Computed values

Task: estimate the r²SCAN+rVV10 result for SiH3(NEt2) adsorbed on α-quartz SiO2(0001) with 9.7 geminal silanols per nm² (molecularly adsorbed at 0.70 per nm²) (remark: this method missed its lab check).
Answer: adsorption energy, defined as E(adsorbate/surface) − E(surface) − E(free adsorbate) -0.70 eV

Q: What does DFT-r2SCAN give for a Zn atom (bonded to 4 O; 3.52 Å from the defect) at an O vacancy holding one H (charge -1; as H on metal; the missing O was bonded to 1 Ga and 3 Zn; nearest metals Zn at 1.4 Å, Zn at 1.9 Å, Zn at 2.0 Å, Ga at 2.3 Å and Zn at 3.3 Å) in amorphous Ga-Zn oxide (Ga:Zn = 1:5) (remark: not checked against measurements; a learned potential made the glass; it may ionize in a larger cell; metals trap two of the electrons, and in HSE06 such forms are almost never as stable as charge +1; without the cell's charged background, about 0.2 eV higher per unit of positive charge; with the core hole its sign may differ)?
A: The Zn 1s BE shift (initial state only) vs. mean Zn BE of the defect-free film is -0.06 eV and the Zn 1s binding energy shift without final-state effects, relative to the same atom in the absence of the defect is 0.04 eV.